First-principles data

c-Si, As–Sb complex (AsSi–SbSi), overall spin moment 1 μB when the defect charge is +1, 0 μB when it is 0 | HISS (remark: it has rearranged away from the named sites; the pair isn't bound at some charges; one vibration describes it poorly; from an extrapolated curve; such values missed their lab check) | electron–phonon coupling strength (Huang–Rhys factor) in charge state 0, from the geometry of charge state +1: 21
low quartz (SiO₂), Al–vacancy complex (AlSi–VO), spin-polarized, total moment 0 μB at charge state +1 and 1 μB at charge state 0, not the lowest-energy structure but a metastable one at charge state 0 | HISS (remark: one charge is never the lowest (negative U); one vibration describes it poorly; from an extrapolated curve; such values missed their lab check) | electron–phonon coupling strength (Huang–Rhys factor) in charge state 0, from the geometry of charge state +1: 49
ZB GaAs, Se–vacancy complex (SeAs–VAs), overall spin moment 0 μB when the defect charge is +2, 1 μB when it is +1 | HISS (remark: one charge is never the lowest (negative U); the pair isn't bound at some charges; one vibration describes it poorly; such values missed their lab check) | electron–phonon coupling strength (Huang–Rhys factor) in charge state +2, from the geometry of charge state +1: 55 | effective mode energy in charge state +2, one-dimensional +2/+1 configuration coordinate: 10 meV | electron–phonon coupling strength (Huang–Rhys factor) in charge state +1, from the geometry of charge state +2: 39 | effective mode energy in charge state +1, one-dimensional +2/+1 configuration coordinate: 15 meV | PL band width W(0 K) for electron capture by the +2 state: 0.09 eV | FWHM at 0 K of the luminescence from hole capture by a centre of charge +1: 0.14 eV
zircon-type ZrSiO₄, vacant Zr site (VZr), overall spin moment 0 μB when the defect charge is -2, 1 μB when it is -3 | DD-r²SCAN (remark: a lower electronic state was found; one charge is never the lowest (negative U); one vibration describes it poorly; such values missed their lab check) | electron–phonon coupling strength (Huang–Rhys factor) in charge state -2, from the geometry of charge state -3: 30 | effective mode energy in charge state -2, one-dimensional -2/-3 configuration coordinate: 101 meV | electron–phonon coupling strength (Huang–Rhys factor) in charge state -3, from the geometry of charge state -2: 140 | effective mode energy in charge state -3, one-dimensional -2/-3 configuration coordinate: 35 meV
HfZrO₄ (space group Pc), N at an interstitial site (Nᵢ), overall spin moment 1 μB when the defect charge is 0, 0 μB when it is -1 | DFT-r2SCAN (remark: one vibration describes it poorly; such values missed their lab check) | electron–phonon coupling strength (Huang–Rhys factor) in charge state 0, from the geometry of charge state -1: 50 | effective mode energy in charge state 0, one-dimensional 0/-1 configuration coordinate: 27 meV | electron–phonon coupling strength (Huang–Rhys factor) in charge state -1, from the geometry of charge state 0: 37 | effective mode energy in charge state -1, one-dimensional 0/-1 configuration coordinate: 39 meV | PL band width W(0 K) for electron capture by the 0 state: 0.39 eV
wurtzite ZnO, Au incorporated on the Zn sublattice (AuZn), overall spin moment 0 μB when the defect charge is +1, 1 μB when it is 0 | HISS (remark: a lower electronic state was found; one vibration describes it poorly; such values missed their lab check) | electron–phonon coupling strength (Huang–Rhys factor) in charge state +1, from the geometry of charge state 0: 34 | effective mode energy in charge state +1, one-dimensional +1/0 configuration coordinate: 42 meV | electron–phonon coupling strength (Huang–Rhys factor) in charge state 0, from the geometry of charge state +1: 49 | effective mode energy in charge state 0, one-dimensional +1/0 configuration coordinate: 41 meV
zinc-blende CdTe, Sb incorporated on the Cd sublattice (SbCd), overall spin moment 0 μB when the defect charge is +1, 1 μB when it is 0 | DFT-r2SCAN (remark: one vibration describes it poorly; from an extrapolated curve; such values missed their lab check) | electron–phonon coupling strength (Huang–Rhys factor) in charge state 0, from the geometry of charge state +1: 110
Ge-I, S–Sn complex (SGe–SnGe), overall spin moment 1 μB when the defect charge is +1, 0 μB when it is 0 | HISS (remark: it has rearranged away from the named sites; one vibration describes it poorly; such values missed their lab check) | electron–phonon coupling strength (Huang–Rhys factor) in charge state +1, from the geometry of charge state 0: 43 | effective mode energy in charge state +1, one-dimensional +1/0 configuration coordinate: 14 meV | electron–phonon coupling strength (Huang–Rhys factor) in charge state 0, from the geometry of charge state +1: 16 | effective mode energy in charge state 0, one-dimensional +1/0 configuration coordinate: 15 meV
hexagonal La₂O₃ (space group P-3m1), vanadium incorporated on the La sublattice, overall spin moment 2 μB when the defect charge is 0, 3 μB when it is -1 | DFT-HSE06 (remark: one vibration describes it poorly; from an extrapolated curve; such values missed their lab check) | electron–phonon coupling strength (Huang–Rhys factor) in charge state -1, from the geometry of charge state 0: 67
beta-Ga₂O₃ (space group C2/m), S–vacancy complex (SO–VO), O sites with 3 Ga ligands, mean bond length 1.91 Å, and 3 Ga ligands, mean bond length 1.91 Å, net spin moment 0 μB when the charge is +2 and 1 μB when it is +1, metastable geometry at charge +2 | HISS (remark: one charge is never the lowest (negative U); one vibration describes it poorly; from an extrapolated curve; such values missed their lab check) | electron–phonon coupling strength (Huang–Rhys factor) in charge state +1, from the geometry of charge state +2: 67
4H-SiC, As–H complex (As_Si–Hᵢ), Si k-site, spin moment 0 μB at q = +2, 1 μB at q = +1, not the ground-state structure at q = +2 but a metastable one | DFT-HSE06 (remark: one charge is never the lowest (negative U); the pair isn't bound at some charges; one vibration describes it poorly; such values missed their lab check) | electron–phonon coupling strength (Huang–Rhys factor) in charge state +2, from the geometry of charge state +1: 9.1 | effective mode energy in charge state +2, one-dimensional +2/+1 configuration coordinate: 153 meV | effective mode energy in charge state +1, one-dimensional +2/+1 configuration coordinate: 147 meV
cubic Sc₂O₃, H at an interstitial site (Hᵢ), overall spin moment 0 μB when the defect charge is +1, 1 μB when it is 0 | DD-r²SCAN (remark: one charge is never the lowest (negative U); one vibration describes it poorly; from an extrapolated curve; such values missed their lab check) | electron–phonon coupling strength (Huang–Rhys factor) in charge state 0, from the geometry of charge state +1: 56
α-Al₂O₃, Ta at an interstitial site (Taᵢ), overall spin moment 1 μB when the defect charge is +4, 0 μB when it is +3 | DD-r²SCAN (remark: the same atoms are lower as another defect; a lower electronic state was found; an unsure charge correction; one vibration describes it poorly; such values missed their lab check) | electron–phonon coupling strength (Huang–Rhys factor) in charge state +4, from the geometry of charge state +3: 35 | effective mode energy in charge state +4, one-dimensional +4/+3 configuration coordinate: 37 meV | electron–phonon coupling strength (Huang–Rhys factor) in charge state +3, from the geometry of charge state +4: 44 | effective mode energy in charge state +3, one-dimensional +4/+3 configuration coordinate: 53 meV | PL band width W(0 K) for electron capture by the +4 state: 0.57 eV | FWHM at 0 K of the luminescence from hole capture by a centre of charge +3: 0.61 eV
zinc-blende ZnS (space group F-43m), N on S's site, net spin 1 μB at charge 0 and 0 μB at charge -1 | DFT-HSE06 (remark: one vibration describes it poorly; from an extrapolated curve; such values missed their lab check) | electron–phonon coupling strength (Huang–Rhys factor) in charge state 0, from the geometry of charge state -1: 38
m-HfO₂, Si–H complex (Si_Hf–Hᵢ), overall spin moment 0 μB when the defect charge is +1, 1 μB when it is 0 | DD-r²SCAN (remark: one charge is never the lowest (negative U); one vibration describes it poorly; from an extrapolated curve; such values missed their lab check) | electron–phonon coupling strength (Huang–Rhys factor) in charge state 0, from the geometry of charge state +1: 78
bixbyite In₂O₃, Se incorporated on the O sublattice (SeO), overall spin moment 0 μB when the defect charge is +6, 1 μB when it is +5 | HISS (remark: it has rearranged away from the named sites; one charge is never the lowest (negative U); an unsure charge correction; one vibration describes it poorly; from an extrapolated curve; such values missed their lab check) | electron–phonon coupling strength (Huang–Rhys factor) in charge state +5, from the geometry of charge state +6: 73
C-type Y₂O₃, interstitial O (Oᵢ), spin-polarized, total moment 0 μB at charge state 0 and 1 μB at charge state -1, not the lowest-energy structure but a metastable one at charge state 0 | HISS (remark: a lower electronic state was found; one charge is never the lowest (negative U); one vibration describes it poorly; such values missed their lab check) | electron–phonon coupling strength (Huang–Rhys factor) in charge state 0, from the geometry of charge state -1: 71 | effective mode energy in charge state 0, one-dimensional 0/-1 configuration coordinate: 50 meV | effective mode energy in charge state -1, one-dimensional 0/-1 configuration coordinate: 32 meV
hexagonal BN, Al incorporated on the B sublattice (AlB), overall spin moment 0 μB when the defect charge is 0, 1 μB when it is -1 | DD-r²SCAN (remark: one charge is never the lowest (negative U); one vibration describes it poorly; from an extrapolated curve; such values missed their lab check) | electron–phonon coupling strength (Huang–Rhys factor) in charge state -1, from the geometry of charge state 0: 49